Calculated properties

Task: estimate the HSE06 on r2SCAN geometries result for an In atom (neighbours O at 2.06, 2.12, 2.12, 2.13 and 2.21 Å; H at 2.14 Å; nearest metal Zn at 3.03 Å; 2.14 Å from the defect) at an O vacancy holding two H (charge +1; as two H on metals; the missing O was bonded to 2 In and 2 Zn; nearest metals In at 2.0 Å, In at 2.2 Å, Zn at 2.2 Å, Zn at 2.3 Å and Ga at 3.4 Å) in InGaZnO₄ (amorphous, low density, 5.24 g/cm³) (remark: a learned potential made the glass; this form is never the stable one in HSE06).
Answer: spin-up minus spin-down s-electron count in the atomic PAW sphere -0.002 electrons, p component of the local spin magnetization in the PAW sphere -0.002 electrons and on-site d spin population (PAW sphere) 0.000 electrons